Calculated properties

[HSE06 hybrid DFT] monoclinic titanium(III) oxyfluoride (P2/m): calculated VBM–CBM gap = 1.23 eV
[r2SCAN meta-GGA] tetragonal ScNi4Zn2 intermetallic (I4/mmm): calculated VBM–CBM gap = 0.00 eV
[HSE06 hybrid DFT] monoclinic RbAg2F7 (rubidium silver fluoride) (C2/c): calculated VBM–CBM gap = 2.97 eV
[HSE06 hybrid DFT] triclinic KTcBr5 (potassium technetium bromide) (P-1): calculated VBM–CBM gap = 1.79 eV
[r2SCAN meta-GGA] trigonal Pd7CuAg4 intermetallic (P-3m1): calculated VBM–CBM gap = 0.00 eV
[HSE06 hybrid DFT] tetragonal LaNiRhAsP (P4/nmm): calculated VBM–CBM gap = 0.00 eV
[HSE06 hybrid DFT] monoclinic MnAs2Se4 (C2/m): calculated VBM–CBM gap = 1.21 eV
[HSE06 hybrid DFT] RbBaSb (P63/mmc): calculated VBM–CBM gap = 0.87 eV
[r2SCAN meta-GGA] orthorhombic Sr5Au6 intermetallic (Cmmm): calculated VBM–CBM gap = 0.00 eV
[r²SCAN+rVV10] Cs2ZnBr4 (P21/m): calculated VBM–CBM gap = 4.33 eV
[HSE06 hybrid DFT] monoclinic K3YSb2Te6 (C2/m): calculated VBM–CBM gap = 1.88 eV
[HSE06 hybrid DFT] orthorhombic K3NaTe2 (potassium sodium telluride) (Ibam): calculated VBM–CBM gap = 2.78 eV
[HSE06 hybrid DFT] trigonal Li2TeBr6 (P-31m): calculated VBM–CBM gap = 2.89 eV
[r²SCAN+U+rVV10] trigonal K3Cu2NiBr9 (potassium copper nickel bromide) (P-3m1): calculated VBM–CBM gap = 0.00 eV
[r2SCAN meta-GGA] monoclinic Y6Rh2N (yttrium rhodium nitride) (P2_1/c): calculated VBM–CBM gap = 0.00 eV
[GW (G₀W₀@r²SCAN)] monoclinic BaSr(O2)2 (C2/m): calculated VBM–CBM gap = 5.78 eV